Calculated properties

1. V on InP(001): r²SCAN with HSE06 band edges (remark: this method failed a lab check: a barrier's change between two contacts on one III–V crystal; this method failed a lab check: a barrier's change between two nitrides or other such compounds on Si or Ge) n-SBH 0.471 eV, p-SBH 0.865 eV
2. Al0.1875Ga0.8125N/Al0.875Ga0.125N on Al0.1875Ga0.8125N(0001): HSE06+SOC electron barrier from the first layer into the second layer 0.906 eV, calculated band gap E_g of the first layer 3.60 eV, calculated band gap E_g of the second layer 4.90 eV
3. NiAl(110) on C-terminated WC(0001) (tungsten carbide type): r²SCAN+rVV10 W_sep 5.05 J/m2, effective work of adhesion min(W_sep, 2γ_metal) 4.00 J/m2, angle of contact 0 degrees, interfacial distance 1.39 Å
4. film of Sr₃V₂O₈(0001) [R3̄m] on Ge(100) [Fd3̄m]: r²SCAN+rVV10 W_sep 0.605 J/m2, shortest nearest-neighbour distance across the interface 1.93 Å, interfacial dipole -3.10 eV